DFT results

When a free-standing 2D crystal of SnS2 (two layers, parallel, S over Sn) is calculated with HSEsol, the computed smallest direct gap is 2.329 eV.

We ran LAK on a free-standing 2D crystal of GaSe (two layers, turned 180°, Se over a hollow) and found that its computed smallest direct gap is 2.436 eV.

We ran HSE06 on a free-standing 2D crystal of Bi2Te2Se and found that its computed smallest direct gap is 1.720 eV.

We ran r2SCAN on a sheet of WSeTe (two layers, parallel, Te over a hollow) and found that its computed smallest direct gap is 1.028 eV.

We ran HSE06+D3(BJ) on a sheet of InGaS2 (two layers, parallel, S over Ga) and found that its computed smallest direct gap is 2.319 eV.

We ran r2SCAN on a free-standing 2D crystal of BiSbSe3 (two layers, turned 180°, Se over Se) and found that its computed smallest direct gap is 0.874 eV.

When a free-standing 2D crystal of Bi2Se2Te (two layers, parallel, Se over Se) is calculated with PBE+D3(BJ), the computed smallest direct gap is 1.044 eV.

When a free-standing 2D crystal of InTe (two layers, parallel, Te over Te) is calculated with HSE06@PBE, the computed smallest direct gap is 1.882 eV.

We ran WC on a free-standing 2D crystal of PtSe2 (two layers, parallel, Se over a deeper Se) and found that its computed smallest direct gap is 0.780 eV.

When a sheet of InGaTe2 (two layers, parallel, Te over a hollow) is calculated with HSE06@PBE, the computed smallest direct gap is 1.443 eV.

When a free-standing 2D crystal of MoSe2 (two layers, turned 180°, Se over a hollow) is calculated with HSE06@PBE, the computed smallest direct gap is 2.026 eV.

We ran PBE+D3(BJ) on a sheet of ZrS2 and found that its computed smallest direct gap is 1.677 eV.

We ran HSEsol on a free-standing 2D crystal of InSe and found that its computed smallest direct gap is 2.419 eV.

When a free-standing 2D crystal of PtSSe is calculated with LDA, the computed smallest direct gap is 1.576 eV.

When a free-standing 2D crystal of MoSSe is calculated with HSE06, the computed smallest direct gap is 2.161 eV.

When a free-standing 2D crystal of CaCl2 (two layers, parallel, Cl over Cl) is calculated with PBE+D3(BJ), the computed smallest direct gap is 5.874 eV.

We ran HSE06 on a free-standing 2D crystal of LuTlPI (two layers, turned 180°, Tl over Lu) (remark: doubtful: the run may have ended in a false, metastable or unconverged electronic or spin state) and found that its computed smallest direct gap is 2.379 eV.

We ran LDA (VWN) on a free-standing 2D crystal of Bi2S3 (two layers, turned 180°, S over S) and found that its computed smallest direct gap is 0.971 eV.

When a free-standing 2D crystal of InGaSeTe (two layers, turned 180°, Te over In) is calculated with HSEsol, the computed smallest direct gap is 1.735 eV.

When a free-standing 2D crystal of ordered InSe0.5S0.5 (two layers, turned 180°, Se over a hollow) is calculated with LDA, the computed smallest direct gap is 1.006 eV.

When a free-standing 2D crystal of InS (two layers, parallel, S over a hollow) is calculated with PBE+D3(BJ), the computed smallest direct gap is 1.429 eV.

We ran r2SCAN on a sheet of Zn2PBr and found that its computed smallest direct gap is 0.755 eV.

We ran LDA on a free-standing 2D crystal of WS2 (two layers, parallel, S over W) and found that its computed smallest direct gap is 1.911 eV.

When a free-standing 2D crystal of Bi2Te3 (two layers, parallel, Te over a deeper Te) is calculated with HSE06@PBE, the computed smallest direct gap is 0.869 eV.

When a free-standing 2D crystal of GaTe (two layers, turned 180°, Te over Ga) is calculated with r2SCAN, the computed smallest direct gap is 1.777 eV.

We ran HSE06 on a free-standing 2D crystal of BiSbSe2Te (two layers, parallel, Se over Te) and found that its computed smallest direct gap is 1.088 eV.

We ran LDA on a free-standing 2D crystal of MoSeTe (two layers, parallel, Te over Se) and found that its computed smallest direct gap is 0.854 eV.

We ran HSE06@PBE on a free-standing 2D crystal of PtS2 (two layers, parallel, S over S) and found that its computed smallest direct gap is 2.256 eV.

When a free-standing 2D crystal of ordered AlTe0.5Se0.5 is calculated with HSE06@PBE, the computed smallest direct gap is 2.655 eV.

We ran PBEsol on a free-standing 2D crystal of SnBiSbTe4 (two layers, parallel, Te over a deeper Te) and found that its computed smallest direct gap is 0.402 eV.

We ran HSE06+D3(BJ) on a free-standing 2D crystal of GaS and found that its computed smallest direct gap is 3.716 eV.

When a free-standing 2D crystal of HfSSe is calculated with PBE0@PBE, the computed smallest direct gap is 3.276 eV.